Calculated properties

Compound  System  Method  Remark  Result
amorphous Al2O3 on amorphous SiO2  O atom (bonded to 3 Al at 1.78 to 1.89 Å; 3.0 Å from the defect's centre; 3.1 Å into the amorphous Al2O3 from the interface) at an O vacancy with added 2 H (charge 0; 1.3 Å into the amorphous Al2O3 from the interface) in a stack  HSE06 ΔSCF  atoms' shifts narrowly missed their lab check; one small model of the interface  core-level O 1s binding-energy shift (relative to the mean line inside the amorphous Al2O3 without the defect) -0.40 eV
amorphous In-Ga-Zn oxide (In:Ga:Zn = 3:2:1)  O atom (neighbours Ga at 1.88 Å (which has 4 O), Ga at 1.95 Å (3 O), Zn at 2.01 Å (5 O), In at 2.32 Å (5 O); 2.52 Å from the defect) at an O vacancy (charge 0; the missing O was bonded to 2 In, 1 Ga and 1 Zn; nearest metals Zn at 1.5 Å, Ga at 1.7 Å, In at 2.2 Å, In at 2.7 Å and In at 3.2 Å)  r²SCAN ΔSCF  not checked against measurements; a learned potential made the glass  core-level O 1s binding-energy shift (relative to its element's mean in the defect-free film) 0.17 eV
amorphous Ga-Zn oxide (Ga:Zn = 1:5)  O atom (neighbours Ga at 1.89 Å (which has 4 O), Zn at 1.97 Å (3 O), Zn at 2.06 Å (4 O), Zn at 2.28 Å (5 O); 2.22 Å from the defect) at an O vacancy (charge +2; the missing O was bonded to 4 Zn; nearest metals Zn at 2.1 Å, Zn at 2.4 Å, Zn at 2.6 Å, Zn at 3.0 Å and Ga at 3.2 Å)  HSE06 ΔSCF on r²SCAN geometries  not checked against measurements; a learned potential made the glass; includes a lasting rearrangement of the glass; without the cell's charged background, about 0.2 eV higher per unit of positive charge  core-level O 1s binding-energy shift (relative to its element's mean in the defect-free film) 0.83 eV
amorphous indium-zinc oxide (5:1 In:Zn)  O atom (neighbours In at 2.06 Å (which has 6 O), In at 2.07 Å (6 O), In at 2.20 Å (6 O)), defect-free, melt-quenched sample 3  r²SCAN ΔSCF  not checked against measurements; a learned potential made the glass  core-level O 1s binding-energy shift (relative to its element's mean in the defect-free film) -0.48 eV